Task: estimate the r²SCAN result for Ba2 Hg3 O14 Pd7 (C2/m, no. 12).
Answer: formation energy -1.0 eV/atom

Q: What does r²SCAN give for CaMnRhGe2 (I-4m2)?
A: The N_3d(E_F) of Ca in states/(eV·Ca atom) is 0.27, the N_3d(E_F) of Mn in states/(eV·Mn atom) is 0.56, the N_4d(E_F) of Rh in states/(eV·Rh atom) is 0.56, the N_4s(E_F) of Ge in states/(eV·Ge atom) is 0.026 and the N_4p(E_F) of Ge in states/(eV·Ge atom) is 0.33.

Q: What does HSE give for Au1 Cu1 O4 Rb2 (Amm2, no. 38)?
A: The theoretical direct band gap is 2.88 eV, the theoretical band gap including spin-orbit coupling is 2.40 eV and the theoretical minimum direct band gap with spin-orbit coupling is 2.77 eV.

Q: What does r²SCAN give for Cs2NaAl3F12 (R-3m)?
A: The m_h* (ab plane) is 17 m_0 and the m*_h,∥c is 14 m_0.